Computed values

magnesium (P6_3/mmc, hexagonal), (01-12) surface plane, Mg atom 1.74 Å beneath the outermost atom of a slab with a stepped cut, thickness 16.9 Å, in-plane cell 3.17 Å × 15.06 Å by r2SCAN → shortest Mg-Mg distance 3.111 Å